Computed values

trigonal Sc2InGaO6 [P-3m1, #164] was studied in DFT-PBEsol, where its harmonic average of the effective mass of holes over crystal directions equals 0.692 m_0, its Hill shear modulus equals 44.92 GPa, its E_VRH equals 123.7 GPa, its C11 equals 251.6 GPa and its C12 equals 209.8 GPa.
Within r2SCAN+rVV10, triclinic Fe2AsPTe2 [P-1, #2] (remark: doubtful) is found to have a harmonic average of the effective mass of holes over crystal directions of 1.607 m_0.
tetragonal BeAg2SiTe4 [I-42m, #121] was studied in DFT-r2SCAN, where its harmonic average of the effective mass of holes over crystal directions equals 0.214 m_0.
Within DFT-r2SCAN, triclinic BeAlGaTe3Se [P1, #1] is found to have a harmonic average of the effective mass of holes over crystal directions of 0.330 m_0, a highest Γ-point phonon frequency of the simulation cell of 454.9 1/cm and an energy of mixing ΔE_mix (reference states: BeAl2Te3Se and BeGa2Te3Se, both in space group P1) of 2.007 meV per atom.
Within r2SCAN+rVV10, Pb2CdSn2S5 [R-3m] is found to have a harmonic average of the effective mass of holes over crystal directions of 0.208 m_0.
Within DFT (LDA), TiSeHI [R3m] is found to have a harmonic average of the effective mass of holes over crystal directions of 2.325 m_0, a Hill shear modulus of 29.58 GPa, an E_VRH of 73.90 GPa, a C11 of 165.4 GPa and a C12 of 45.52 GPa.
Within rSCAN, trigonal CsRb2I3 [P-3m1, #164] is found to have a harmonic average of the effective mass of holes over crystal directions of 1.245 m_0.
orthorhombic Cd4SSeTe2 [Amm2, #38] was studied in DFT-HSE06, where its harmonic average of the effective mass of holes over crystal directions equals 0.257 m_0.
Within AM05, orthorhombic LiSb3O4Cl2 [Amm2, #38] is found to have a harmonic average of the effective mass of holes over crystal directions of 0.888 m_0.
Within EV93, monoclinic Cs2HgPo2 [C2/m, #12] is found to have a harmonic average of the effective mass of holes over crystal directions of 0.592 m_0.
VAsO5 [P4/nmm] was studied in r2SCAN+D3(BJ), where its harmonic average of the effective mass of holes over crystal directions equals 1.759 m_0.
Within DFT-r2SCAN, tetragonal Cs3AuBr2 [I4/mmm, #139] is found to have a harmonic average of the effective mass of holes over crystal directions of 0.982 m_0.
orthorhombic RbLiTa2O6 [Pmm2, #25] was studied in DFT-HSE06 (remark: doubtful), where its harmonic average of the effective mass of holes over crystal directions equals 1.641 m_0.
Within AM05, Mg2Ga3AlO8 [R3m] is found to have a harmonic average of the effective mass of holes over crystal directions of 1.454 m_0.
monoclinic sodium metaborate [C2/c, #15] was studied in MGGAC (remark: doubtful), where its harmonic average of the effective mass of holes over crystal directions equals 4.197 m_0.
Within DFT-PBEsol, tetragonal Cu2CoBr4 [I-42m, #121] is found to have a harmonic average of the effective mass of holes over crystal directions of 1.320 m_0, a Hill shear modulus of 11.83 GPa, an E_VRH of 30.64 GPa, a C11 of 34.14 GPa, a C12 of 19.33 GPa and a C13 of 20.97 GPa.
Within r2SCAN+D3(BJ), K2PBr5 [I4mm] (remark: doubtful) is found to have a harmonic average of the effective mass of holes over crystal directions of 1.641 m_0.
tetragonal RbMg4P2As [P4/mmm, #123] was studied in DFT-PBEsol, where its harmonic average of the effective mass of holes over crystal directions equals 0.868 m_0, its Hill shear modulus equals 14.61 GPa, its E_VRH equals 37.56 GPa, its C11 equals 86.32 GPa and its C12 equals 13.46 GPa.
orthorhombic MgP2 [Pna2_1, #33] was studied in DFT (LDA), where its harmonic average of the effective mass of holes over crystal directions equals 0.769 m_0.
Within rSCAN, monoclinic ZnGa2Te2Se2 [C2, #5] is found to have a harmonic average of the effective mass of holes over crystal directions of 0.269 m_0.
Within r2SCAN+SOC, tetragonal Cs2K2AuCl3 [P4/mmm, #123] (remark: doubtful) is found to have a harmonic average of the effective mass of holes over crystal directions of 0.961 m_0.
Within DFT-PBEsol, Al3GaP2AsSb [Pmm2] (remark: doubtful) is found to have a harmonic average of the effective mass of holes over crystal directions of 0.365 m_0.
triclinic Al2Sn4O11 [P-1, #2] was studied in HSE06+D3(BJ) (remark: doubtful), where its harmonic average of the effective mass of holes over crystal directions equals 3.512 m_0.
Within WC, Cs3RbTe2 [P-4m2] is found to have a harmonic average of the effective mass of holes over crystal directions of 1.993 m_0.
Within DFT-r2SCAN, GaAl2BSb4 [Pm] is found to have a harmonic average of the effective mass of holes over crystal directions of 0.138 m_0.
hexagonal SrLiAs [P-6m2, #187] was studied in r2SCAN+SOC, where its harmonic average of the effective mass of holes over crystal directions equals 0.522 m_0.
Within DFT (LDA), rhombohedral Zn3Al2O6 [R3m, #160] is found to have a harmonic average of the effective mass of holes over crystal directions of 1.244 m_0.
Cu2ZnSiSe2Te2 [Fmm2] was studied in DFT-r2SCAN, where its harmonic average of the effective mass of holes over crystal directions equals 0.237 m_0.
Within DFT-r2SCAN, CuAgCdSnS4 [I-4] is found to have a harmonic average of the effective mass of holes over crystal directions of 0.239 m_0.
Within DFT (LDA), monoclinic LaYSe4 [C2/m, #12] (remark: doubtful) is found to have a harmonic average of the effective mass of holes over crystal directions of 0.848 m_0.
Within DFT-r2SCAN, orthorhombic strontium zinc oxide [Cmcm, #63] is found to have a harmonic average of the effective mass of holes over crystal directions of 1.220 m_0.
Within AK13, Li2AcBSe2S2 [Fmm2] is found to have a harmonic average of the effective mass of holes over crystal directions of 0.951 m_0.